## FeNi2Ir (Pmmn)
DFT-r2SCAN results
magnetisation: 1.31 T
spin polarisation at Fermi level: 15 %